Calculated properties

Calculations on the interface of InGaP (In content 43.75%) with AlGaAs (Al content 50%), pseudomorphic on GaAs(001) with HSE06 + SOC yield a conduction band step from In₀.₄₃₇₅Ga₀.₅₆₂₅P to Al₀.₅Ga₀.₅As of 0.187 eV, a valence band step from Al₀.₅Ga₀.₅As to In₀.₄₃₇₅Ga₀.₅₆₂₅P of -0.185 eV, a calculated Eg(In₀.₄₃₇₅Ga₀.₅₆₂₅P) of 1.95 eV and a calculated Eg(Al₀.₅Ga₀.₅As) of 1.96 eV.

With HSE06 + SOC, we obtain for In0.25Ga0.75Sb/GaSb on GaSb(001) a conduction band step from In₀.₂₅Ga₀.₇₅Sb to GaSb of 0.106 eV, a valence band step from GaSb to In₀.₂₅Ga₀.₇₅Sb of 0.0838 eV, a calculated Eg(In₀.₂₅Ga₀.₇₅Sb) of 0.400 eV and a calculated Eg(GaSb) of 0.589 eV.

Calculations on Zn0.3125Cd0.6875Se/Cd0.1875Mg0.8125S0.4375Se0.5625 on InP(001) with HSE06 + SOC yield a conduction band step from Zn₀.₃₁₂₅Cd₀.₆₈₇₅Se to Cd₀.₁₈₇₅Mg₀.₈₁₂₅S₀.₄₃₇₅Se₀.₅₆₂₅ of 0.826 eV, a valence band step from Cd₀.₁₈₇₅Mg₀.₈₁₂₅S₀.₄₃₇₅Se₀.₅₆₂₅ to Zn₀.₃₁₂₅Cd₀.₆₈₇₅Se of 0.869 eV, a calculated Eg(Zn₀.₃₁₂₅Cd₀.₆₈₇₅Se) of 1.56 eV and a calculated Eg(Cd₀.₁₈₇₅Mg₀.₈₁₂₅S₀.₄₃₇₅Se₀.₅₆₂₅) of 3.25 eV.

With HSE06 + SOC, we obtain for the interface of InGaSb (In content 56.25%) with InAlAs (In content 81.25%), pseudomorphic on AlSb(001) a conduction band step from In₀.₅₆₂₅Ga₀.₄₃₇₅Sb to In₀.₈₁₂₅Al₀.₁₈₇₅As of -0.517 eV, a valence band step from In₀.₈₁₂₅Al₀.₁₈₇₅As to In₀.₅₆₂₅Ga₀.₄₃₇₅Sb of 0.719 eV, a calculated Eg(In₀.₅₆₂₅Ga₀.₄₃₇₅Sb) of 0.241 eV and a calculated Eg(In₀.₈₁₂₅Al₀.₁₈₇₅As) of 0.443 eV.

Experimentally, the interface of Ge with Si has a valence band offset of 0.17 eV (in size, disordered overlayer deposited at room temperature, same for both growth sequences). Experimentally, the interface of Si with Ge has a conduction band offset of 0.24 eV (in size, 298 K, n-Ge on p-Si heterojunction, capacitance-voltage). Calculations on the interface of Si with Ge, pseudomorphic on Ge(110) with HSE06 + SOC yield a conduction band step from Si to Ge of 0.447 eV, a valence band step from Ge to Si of -0.576 eV, a calculated Eg(Si) of 0.845 eV and a calculated Eg(Ge) of 0.716 eV.

Calculations on GaAs0.1875P0.8125/GaAs on GaAs0.1875P0.8125(001) with HSE06 + SOC yield a conduction band step from GaAs₀.₁₈₇₅P₀.₈₁₂₅ to GaAs of -0.102 eV, a valence band step from GaAs to GaAs₀.₁₈₇₅P₀.₈₁₂₅ of -0.566 eV, a calculated Eg(GaAs₀.₁₈₇₅P₀.₈₁₂₅) of 2.12 eV and a calculated Eg(GaAs) of 1.45 eV.

Calculations on the interface of β-Al₁.₂₅In₀.₅Ga₀.₂₅O₃ with β-AlGaO₃, pseudomorphic on β-Ga₂O₃(2̄01) with a dielectric-dependent hybrid + SOC yield a conduction band step from β-Al₁.₂₅In₀.₅Ga₀.₂₅O₃ to β-AlGaO₃ of 0.198 eV, a calculated Eg(β-Al₁.₂₅In₀.₅Ga₀.₂₅O₃) of 5.59 eV and a calculated Eg(β-AlGaO₃) of 6.05 eV.

With HSE06 + SOC, we obtain for Ge/In0.75Al0.25As0.0625P0.9375 on Ge(110) (remark: this method failed a lab check: barrier for electrons) a conduction band step from Ge to In₀.₇₅Al₀.₂₅As₀.₀₆₂₅P₀.₉₃₇₅ of 0.138 eV.